Computed values

Q: What does DFT-PBEsol give for rhombohedral Bi1 Li1 Te2 [R3̄m, #166]?
A: The theoretical smallest direct gap is 1.031 eV.

Q: What does r2SCAN-L give for V₂CP MAX phase?
A: The density of states within about 0.2 eV of the Fermi level is 0.449 states/eV per atom.

Task: estimate the WC result for rhombohedral Mg2 S1 Se1 [R3̄m, #166] (-2% isotropic strain within the (0001) plane).
Answer: theoretical smallest direct gap 2.728 eV

Task: estimate the B1WC result for monoclinic Ga1 In3 N6 Sc2 [C2/m, #12].
Answer: theoretical smallest direct gap 2.860 eV

Q: What does AM05 give for trigonal Cr1 N1 Zr2 [P3̄m1, #164]?
A: The density of states within about 0.4 eV of the Fermi level is 0.682 states/eV per atom and the largest spin moment on one atom is 2.284 μB.

Q: What does mBJ give for YInS2 [P63/mmc]?
A: The theoretical smallest direct gap is 2.275 eV.

Q: What does DFT-PBEsol give for cubic Ba2 Fe1 O6 Sc1 [Fm3̄m, #225] (remark: not the ground state; doubtful: the gap is so narrow that the bands may be inverted)?
A: The mean electron effective mass is 0.71 electron masses.

Task: estimate the DFT-PBEsol result for triclinic Fe3 Ir3 Nb2 Ni3 V1 [P1̄, #2] (remark: doubtful).
Answer: net magnetic moment 0.39 μB per atom

Task: estimate the DFT-r2SCAN result for orthorhombic Lu2 S2 Te1 [Immm, #71].
Answer: formation energy -2.09 eV per atom

Task: estimate the DFT-PBEsol result for RbSrAs [P4/nmm].
Answer: formation energy -0.77 eV per atom

Q: What does DFT-r2SCAN give for tetragonal Pd1 Zn3 [I4/mmm, #139]?
A: The density of states within about 0.2 eV of the Fermi level is 0.200 states/eV per atom, the mean Fermi velocity is 10.78 10⁵ m/s, the Drude plasma energy (mean over directions) is 7.199 eV, the Drude plasma energy (in the basal plane) is 7.940 eV, the Drude plasma energy (along c) is 5.421 eV and the resistivity times mean free path, ρλ (mean over directions) is 11.09 10⁻¹⁶ Ω m².

Q: What does HISS give for tetragonal Ba1 Cu1 Sn3 [I4mm, #107]?
A: The theoretical band gap is 0.00 eV.

Q: What does DFT-PBEsol give for tetragonal Nb1 Sn1 Ti2 [P4/mmm, #123]?
A: The elastic Debye temperature is 369.1 K.

Q: What does HSE06+D3(BJ) give for trigonal Se7 Ta1 Te1 W3 [P3m1, #156]?
A: The volume is 19.8 Å³ per atom.

Task: estimate the r2SCAN+SOC result for rhombohedral Ca1 Cu4 P2 [R3̄m, #166].
Answer: volume 14.7 Å³ per atom

Q: What does evGW0@r2SCAN give for monoclinic H1 Na1 S1 [P2₁/m, #11]?
A: The theoretical smallest direct gap is 6.030 eV.

Q: What does MACE-MPA-0 (machine-learned potential) give for monoclinic Mg1 O6 Sr5 [C2/m, #12]?
A: The shear modulus (Hill average) is 49.44 GPa, the Young's modulus (Hill average) is 124.4 GPa, the Poisson's ratio (Hill average) is 0.258, the longitudinal speed of sound in a polycrystal is 5.665 km/s, the transverse speed of sound in a polycrystal is 3.236 km/s and the elastic Debye temperature is 421.6 K.

Q: What does PET-OMAD-S (machine-learned potential) give for cubic Mg1 Ru2 Ta1 [Fm3̄m, #225]?
A: The volume is 14.8 Å³ per atom.

Task: estimate the r2SCAN+rVV10 result for tetragonal Al2 Cu2 Ni1 Rh1 Ta2 [P4̄m2, #115].
Answer: volume 13.8 Å³ per atom

Task: estimate the DD-RSH-CAM result for trigonal Ga1 H1 Na1 P1 [P3m1, #156].
Answer: theoretical smallest direct gap 3.451 eV

Q: What does DFT-HSE06 give for tetragonal Co2 Li1 P2 [I4/mmm, #139]?
A: The density of states within about 0.2 eV of the Fermi level is 0.177 states/eV per atom, the shear modulus (Hill average) is 95.30 GPa, the Young's modulus (Hill average) is 239.0 GPa, the elastic constant C11 is 304.1 GPa, the elastic constant C12 is 90.74 GPa and the elastic constant C13 is 85.65 GPa.

Task: estimate the TASK result for cubic Cs2 Ir1 Na1 O6 [Fm3̄m, #225].
Answer: theoretical smallest direct gap 0.967 eV

Q: What does DFT (LDA) give for rhombohedral C1 Ge2 Si2 [R3m, #160] (-1.2% isotropic strain within the (0001) plane)?
A: The theoretical band gap is 0.00 eV.

Task: estimate the PBEsol+DMFT result for hexagonal B2 Mn1 [P6₃/mmc, #194].
Answer: largest lasting moment of a d shell in the paramagnet 0.808 μB, largest instantaneous moment of a d shell 2.070 μB and mass enhancement of the quasiparticles 1.998